| crystal | space group | theory | remark | result | measured |
|---|---|---|---|---|---|
| strontium thorium selenide (Sr3ThSe7) | Imm2 | Boltzmann equation in r2SCAN+rVV10 | - | coherence fraction κ_C/(κ_P + κ_C) at 300 K from r2SCAN BTE calculations 14.30 %; ratio of maximum to minimum directional lattice thermal conductivity at 300 K from the Boltzmann transport equation with the r2SCAN functional 1.29; minimum over directions of the lattice thermal conductivity κ_l at 300 K from r2SCAN Boltzmann transport 1.07 W/mK; r2SCAN BTE mode-averaged phonon linewidth normalized by frequency at 300 K 2.92 %; Tr(κ_L)/3 at 300 K from DFT (r2SCAN) and the Boltzmann transport equation 1.20 W/mK | - |
| Y7Pt2Se2 | Imm2 | Boltzmann equation in r2SCAN+rVV10 | - | coherence fraction κ_C/(κ_P + κ_C) at 300 K from r2SCAN BTE calculations 10.90 %; r2SCAN BTE mode-averaged phonon linewidth normalized by frequency at 300 K 1.81 % | - |
| AlSiTe3 | P-31m | Boltzmann equation in r2SCAN+rVV10 | relaxed again to a volume 8% larger than its try's | coherence fraction κ_C/(κ_P + κ_C) at 300 K from r2SCAN BTE calculations 3.30 %; ratio of maximum to minimum directional lattice thermal conductivity at 300 K from the Boltzmann transport equation with the r2SCAN functional 5.74; lowest directional κ_L at 300 K (r2SCAN+vdW) 1.14 W/mK; mode-averaged phonon linewidth normalized by frequency at 300 K in r2SCAN with van der Waals corrections 2.0 %; Tr(κ_L)/3 at 300 K from DFT (r2SCAN) and the Boltzmann transport equation 4.73 W/mK | - |
| barium tin oxide (Ba2Sn3O8) | C2/m | Boltzmann equation in r2SCAN | - | coherence fraction κ_C/(κ_P + κ_C) at 300 K from r2SCAN BTE calculations 3.40 %; ratio of maximum to minimum directional lattice thermal conductivity at 300 K from the Boltzmann transport equation with the r2SCAN functional 1.58; smallest principal value of the lattice thermal conductivity tensor at 300 K calculated with the r²SCAN functional 5.12 W/mK; r2SCAN BTE mode-averaged phonon linewidth normalized by frequency at 300 K 1.75 %; Tr(κ_L)/3 at 300 K from DFT (r2SCAN) and the Boltzmann transport equation 6.56 W/mK | - |
| Cu2Al2TeS3 | C2 | Boltzmann equation in r2SCAN | - | coherence fraction κ_C/(κ_P + κ_C) at 300 K from r2SCAN BTE calculations 2.06 %; ratio of maximum to minimum directional lattice thermal conductivity at 300 K from the Boltzmann transport equation with the r2SCAN functional 1.26; minimum over directions of the lattice thermal conductivity κ_l at 300 K from r2SCAN Boltzmann transport 5.03 W/mK; mode-averaged phonon linewidth normalized by frequency at 300 K with the r2SCAN meta-GGA 3.2 %; Tr(κ_L)/3 at 300 K from DFT (r2SCAN) and the Boltzmann transport equation 5.76 W/mK | - |
| GdTb(PO4)2 | I-4m2 | Boltzmann equation in r2SCAN | - | coherence fraction κ_C/(κ_P + κ_C) at 300 K from r2SCAN BTE calculations 2.24 %; r2SCAN BTE mode-averaged phonon linewidth normalized by frequency at 300 K 1.06 % | - |
| β-gallium oxide | C2/m | Boltzmann equation in r2SCAN | - | coherence fraction κ_C/(κ_P + κ_C) at 300 K from r2SCAN BTE calculations 1.76 %; ratio of maximum to minimum directional lattice thermal conductivity at 300 K from the Boltzmann transport equation with the r2SCAN functional 1.65; minimum over directions of the lattice thermal conductivity κ_l at 300 K from r2SCAN Boltzmann transport 13.47 W/mK; r2SCAN BTE mode-averaged phonon linewidth normalized by frequency at 300 K 1.33 %; average lattice thermal conductivity at 300 K (r2SCAN) 17.5 W/mK | thermal conductivity 21 W/(m K) (β) |
| CuAu-I In0.5Al0.5As | - | Boltzmann equation in r2SCAN+rVV10 | - | coherence fraction κ_C/(κ_P + κ_C) at 300 K from r2SCAN BTE calculations 0.16 %; ratio of maximum to minimum directional lattice thermal conductivity at 300 K from the Boltzmann transport equation with the r2SCAN functional 1.34; minimum over directions of the lattice thermal conductivity κ_l at 300 K from r2SCAN Boltzmann transport 20.08 W/mK; r2SCAN BTE mode-averaged phonon linewidth normalized by frequency at 300 K 0.47 %; Tr(κ_L)/3 at 300 K from DFT (r2SCAN) and the Boltzmann transport equation 24.70 W/mK | - |
| β-calcium nitride | - | Boltzmann equation in r2SCAN | - | coherence fraction κ_C/(κ_P + κ_C) at 300 K from r2SCAN BTE calculations 5.40 %; ratio of maximum to minimum directional lattice thermal conductivity at 300 K from the Boltzmann transport equation with the r2SCAN functional 1.17; minimum over directions of the lattice thermal conductivity κ_l at 300 K from r2SCAN Boltzmann transport 7.05 W/mK; r2SCAN BTE mode-averaged phonon linewidth normalized by frequency at 300 K 1.94 %; Tr(κ_L)/3 at 300 K from DFT (r2SCAN) and the Boltzmann transport equation 7.46 W/mK | - |
| CuMgGaTe3 | Cm | Boltzmann equation in r2SCAN+rVV10 | - | coherence fraction κ_C/(κ_P + κ_C) at 300 K from r2SCAN BTE calculations 0.56 %; ratio of maximum to minimum directional lattice thermal conductivity at 300 K from the Boltzmann transport equation with the r2SCAN functional 1.31; minimum over directions of the lattice thermal conductivity κ_l at 300 K from r2SCAN Boltzmann transport 6.73 W/mK; r2SCAN BTE mode-averaged phonon linewidth normalized by frequency at 300 K 1.32 %; average lattice thermal conductivity at 300 K (r2SCAN+rVV10) 7.57 W/mK | - |
| MgZnSi2P4 | I-4 | Boltzmann equation in r2SCAN | - | coherence fraction κ_C/(κ_P + κ_C) at 300 K from r2SCAN BTE calculations 0.57 %; κ_ph anisotropy (most conductive over least conductive direction) at T = 300 K in r2SCAN 1.01; smallest principal value of the lattice thermal conductivity tensor at 300 K calculated with the r²SCAN functional 19.32 W/mK; mode-averaged phonon linewidth normalized by frequency at 300 K with the r2SCAN meta-GGA 0.7 %; Tr(κ_L)/3 at 300 K from DFT (r2SCAN) and the Boltzmann transport equation 19.39 W/mK | - |
| Ca2PF | Pmmn | Boltzmann equation in r2SCAN | - | coherence fraction κ_C/(κ_P + κ_C) at 300 K from r2SCAN BTE calculations 4.20 %; ratio of maximum to minimum directional lattice thermal conductivity at 300 K from the Boltzmann transport equation with the r2SCAN functional 1.51; minimum over directions of the lattice thermal conductivity κ_l at 300 K from r2SCAN Boltzmann transport 5.34 W/mK; r2SCAN BTE mode-averaged phonon linewidth normalized by frequency at 300 K 1.54 %; average lattice thermal conductivity at 300 K (r2SCAN) 6.7 W/mK | - |